CuNi2Se3 (space group P21/m) by r²SCAN+rVV10 -> shortest Ni–Se distance 2.27 angstrom, shortest Cu–Se distance 2.36 angstrom
potassium ruthenium oxide K2Ru3O8 (space group #12), ruthenium-99 Mössbauer spectra by DFT-r2SCAN -> mean IS (vs. metallic Ru) -0.09 mm/s